{"formula": "Si (silicon)", "case": "Li at an interstitial site adjacent to the vacancy (Li_{i}–V_{Si}), net spin 2 μB at charge +1 and 3 μB at charge 0", "xc": "HSE06", "remark": "the spin is unsure; such energies were too low in their lab check", "vertical emission energy for recombination of a conduction band electron with the defect in charge state +1 [eV]": 0.78, "vertical hole photoionization energy of the defect in charge state +1 [eV]": 0.36}
{"formula": "baddeleyite-type hafnium oxide", "case": "vacancy on the Hf sublattice (V_{Hf}), net spin 1 μB at charge -1 and 0 μB at charge -2, in a metastable form at charge -1", "xc": "HISS", "remark": "one charge is never the lowest (negative U); such values missed their lab check", "vertical emission energy for recombination of a conduction band electron with the defect in charge state -1 [eV]": 2.25, "Franck-Condon photoionization energy for electron release from charge -2 [eV]": 5.64}
{"formula": "4H-SiC", "sg": "P63mc", "case": "Ti on Si's site next to a vacancy of C, on the hexagonal site of C and the quasi-cubic site of Si, net spin 0 μB at charge 0 and 1 μB at charge -1", "xc": "DD-r2SCAN", "remark": "the spin is unsure; a lower electronic state was found; such values missed their lab check", "vertical emission energy for recombination of a conduction band electron with the defect in charge state 0 [eV]": 1.01, "Franck-Condon photoionization energy for electron release from charge -1 [eV]": 1.97, "classical (Franck-Condon) emission energy for radiative hole capture at charge -1 [eV]": 1.53, "vertical hole photoionization energy of the defect in charge state 0 [eV]": 2.49}
{"formula": "Ge (germanium)", "case": "C–vacancy pair (V_{Ge}–C_{Ge}), net spin 2 μB at charge -2 and 1 μB at charge -3", "xc": "HISS", "remark": "the spin is unsure; such values missed their lab check", "vertical emission energy for recombination of a conduction band electron with the defect in charge state -2 [eV]": 0.07, "Franck-Condon photoionization energy for electron release from charge -3 [eV]": 0.34, "classical (Franck-Condon) emission energy for radiative hole capture at charge -3 [eV]": 0.72, "vertical hole photoionization energy of the defect in charge state -2 [eV]": 1.00}
{"formula": "alpha-quartz SiO2", "sg": "P3221", "case": "Mg on Si's site next to Sn on Si's site, net spin 0 μB at charge 0 and 1 μB at charge -1", "xc": "HSE06", "remark": "it has rearranged away from the named sites; a lower electronic state was found; such energies were too low in their lab check", "vertical emission energy for recombination of a conduction band electron with the defect in charge state 0 [eV]": 0.80, "Franck-Condon photoionization energy for electron release from charge -1 [eV]": 7.81, "vertical hole photoionization energy of the defect in charge state 0 [eV]": 7.02}
{"formula": "GaN (gallium nitride)", "case": "W at an interstitial site (W_{i}), net spin 1 μB at charge +3 and 2 μB at charge +2, in a metastable form at charge +3", "xc": "HSE06", "remark": "such energies were too low in their lab check", "vertical emission energy for recombination of a conduction band electron with the defect in charge state +3 [eV]": 1.20, "Franck-Condon photoionization energy for electron release from charge +2 [eV]": 2.50, "classical (Franck-Condon) emission energy for radiative hole capture at charge +2 [eV]": 0.72, "vertical hole photoionization energy of the defect in charge state +3 [eV]": 2.01}
{"formula": "alpha-alumina", "case": "Al-site Ir (Ir_{Al}), net spin 3 μB at charge +3 and 2 μB at charge +2", "xc": "DD-r2SCAN", "remark": "such values missed their lab check", "vertical emission energy for recombination of a conduction band electron with the defect in charge state +3 [eV]": 8.11, "vertical hole photoionization energy of the defect in charge state +3 [eV]": 2.04}
{"formula": "beta-gallium oxide", "sg": "C2/m, monoclinic", "case": "Ga-site Ni (Ni_{Ga}), on the Ga site with 6 O neighbours at a mean 2.00 Å, net spin 1 μB at charge 0 and 2 μB at charge -1", "xc": "r2SCAN", "remark": "such energies were too low in their lab check", "vertical emission energy for recombination of a conduction band electron with the defect in charge state 0 [eV]": 0.62, "Franck-Condon photoionization energy for electron release from charge -1 [eV]": 2.53}